Computed values

At the DFT (PBEsol) level, GaInLi2Se4 (I-4, #82) (ε_[001] = +1%, uniaxial) shows a static dielectric constant of 8.9.
At the DFT (PBEsol) level, 15R-SZn (ε_[11-20] = +2.4%, uniaxial) shows a static dielectric constant of 9.0. In experiments on unstrained SZn (sphalerite, F-43m), the static permittivity is 8.3 (mineral).